Simulation summary

Crystal; Symmetry; System; Theory; Remark; Result
Mg_6 on fully CH₃-terminated Si(111) (one CH₃ on each top Si atom); -; no reaction with the surface; DFT-PBEsol; "the same calculation in r2SCAN+rVV10 missed its lab check; a larger cell may hold a lower, longer shape; the heaped form may be barely stable, or a saddle"; relative energy of the upright or heaped isomer with respect to the flat-lying isomer -0.41 eV
ZrAl3; I4/mmm; D023 structure, in shear on (001) along [010], other stresses relaxed; DFT-r2SCAN; -; "volumetric strain at a shear strain of 1.4% 0.0 %; volumetric strain at a shear strain of 3.5% 0.1 %; volumetric strain at a shear strain of 7% 0.5 %; volumetric strain at a shear strain of 10.5% 1.0 %; volumetric strain at a shear strain of 14% 1.8 %; volumetric strain at a shear strain of 17.5% 2.7 %"
a single Al adatom on Mo(110) under 3% of biaxial compression; -; -; r2SCAN+rVV10; not checked against measurements; lowest hopping diffusion barrier 0.491 eV
luzonite Ga3AlAs4; P-43m; Bi on Al's site, an ordered alloy, in the growth that favours it most, with chemical potentials relative to the elements of 0 eV for Bi and -1.2 eV for Al; r2SCAN with HSE06 band edges; not checked against measurements; "formation energy at the VBM for charge state +2 0.54 eV; formation energy at the VBM for charge state +1 0.90 eV; formation energy at the VBM for charge state 0 1.81 eV; formation energy at the VBM for charge state -1 3.94 eV; formation energy at the VBM for charge state -2 5.92 eV; defect formation energy at mid-gap 1.74 eV"
amorphous indium gallium zinc oxide with an atomic ratio of In:Ga:Zn = 1:4:1; -; "Ga atom (bonded to 4 O; 2.92 Å from the defect) at an O vacancy holding two H (charge +2; as one H on metal and a hydroxyl; the missing O was bonded to 1 In, 1 Ga and 1 Zn; nearest metals Ga at 2.0 Å, In at 2.2 Å, Zn at 2.2 Å, Ga at 3.2 Å and Ga at 3.8 Å)"; DFT-r2SCAN; "not checked against measurements; a learned potential made the glass; without the cell's charged background, about 0.2 eV higher per unit of positive charge; with the core hole its sign may differ"; "ΔE_B(Ga 1s, initial state) with respect to the pristine-film Ga average 0.00 eV; change in the atom's initial-state Ga 1s binding energy on introducing the defect 0.04 eV"
zinc-blende silicon carbide; -; Ag-for-Si substitution (Ag_Si), 3C polytype, charge -1, spin 1, about C3v symmetry, nucleus: Si with 4 C at 1.82 to 1.89 Å, 1.82 Å from the atom with the most spin, mean of 3 alike; r2SCAN on HSE06 geometries; the isotropic part lacks core polarization; "Fermi-contact hyperfine coupling a for silicon-29 9.48 MHz; ²⁹Si anisotropic HFCC A_aniso (A∥ = A_iso + 2A_aniso) 0.21 MHz"
H migration toward the interior of RuAl at its Al/Ru-terminated (110) facet; -; most weakly bound H adatom at a coverage of 10.5 atoms/nm² (8 per cell), the rest remaining adsorbed, from its most stable surface site to its most stable subsurface site within 2.15 Å of the surface; RPBE on rescaled rev-vdW-DF2 geometries; not checked against measurements; E_a (overall, without ZPE) 1.01 eV
bixbyite In2O3; Ia-3; Hf on In's site next to Zn on In's site, charge +1, spin 1/2, on the In site with 6 O at a mean 2.19 Å and the In site with 6 O at a mean 2.19 Å, about C1 symmetry, nucleus: Hf with 6 O at 2.04 to 2.20 Å, part of the defect, 5.07 Å from the atom with the most spin; DD-PBE0 on HSE06 geometries; "a lower, rearranged state exists; the isotropic part lacks core polarization"; "Hf-177 isotropic HFCC -0.31 MHz; ¹⁷⁷Hf dipolar HFC A_dip (A∥ = A_iso + 2A_dip) 0.05 MHz"
CuAu-I ordered InGaAs2; P-4m2; In on As's site, an ordered alloy, in its lowest form at each charge; DFT-HSE06; "the spin is unsure; a charge isn't stable at this strain; not checked against measurements"; thermodynamic transition level ε(+1/0) relative to the valence band maximum under -2% biaxial strain in the (001) plane -0.055 eV
ZrN(100) slab, initially bare, with O surface coverage of 19.1 atoms per square nanometre; -; A = 0.84 nm² per surface cell; r2SCAN+rVV10; "a rebuilt layer, which a real surface needn't reach; the slab may be too thin"; "mean net Bader charge before modification, lifted surface Zr atoms bonded to 5 added O atoms 1.99 e; average Bader atomic charge after the modification, for lifted surface Zr bonded to 5 of the added O 2.54 e; Zr–N bond length before modification, averaged over the intact back bonds of raised surface Zr bonded to 5 added O 2.293 Å; avg. Zr–N backbond length, post-modification (intact bonds only, raised surface Zr with 5 added O attached) 2.138 Å"
HZO; Pc, #7; defect pair of a F-for-O substitution and a La-for-Zr substitution (F_O–La_Zr), polar orthorhombic phase, Hf and Zr in alternate (001) planes, charge +1, spin 1/2, on the O site with 2 Hf and 1 Zr at a mean 2.11 Å, about C1 symmetry, nucleus: O with 1 O at 2.07 Å, 2 Hf at 2.20 to 2.33 Å and 2 Zr at 2.21 to 2.26 Å, 2.07 Å from the atom with the most spin; DFT-HSE06; a lower, rearranged state exists; "oxygen-17 hyperfine interaction tensor eigenvalue closest to zero -6.89 MHz; ¹⁷O A-tensor eigenvalue of intermediate magnitude -7.32 MHz; ¹⁷O HFC principal value A_ii (greatest in magnitude) -204 MHz; core contribution to the ¹⁷O Fermi contact term 56.4 MHz"
an In vacancy near the interface of Al2O3 on In0.5Ga0.5As(110); -; 2.6 Å into the In0.5Ga0.5As from interface 2, the lower (110) face of In0.5Ga0.5As against Al2O3, at a site bonded to 4 As; DFT-HSE06; "one site in one model; one charge is only metastable; includes a wider rearrangement of the stack; the carrier is trapped on other atoms nearby; the defect moves or rebonds away from this site; not converged with the cell's size; an unsure charge correction; this method missed its lab check"; "(-1/-2) charge transition level above the VBM of In₀.₅Ga₀.₅As 1.07 eV; thermodynamic transition level (-1/-2), energy below the conduction band edge of In₀.₅Ga₀.₅As -0.55 eV; (-1/-2) charge transition level above the VBM of amorphous Al₂O₃ 4.37 eV; (-1/-2) charge transition level below the CBM of amorphous Al₂O₃ 1.06 eV"